DFT results

The recoil ejection of W from the surface of H/W(110) at a coverage of 7.1 atoms/nm² (θ = 0° kick along the outward normal to W, 11.34 eV, anchored by 10 W-W and 3 W-H bonds, 1.07 Å below the highest atom, 0.85 nm² cell, 0 K, single trajectory) was studied in r²SCAN molecular dynamics, where its upward displacement of the W atom at 166.67 fs equals 3.51 Å, its upward displacement of the W atom at 216.58 fs equals 4.01 Å and its upward displacement of the W atom at 272.83 fs equals 4.51 Å.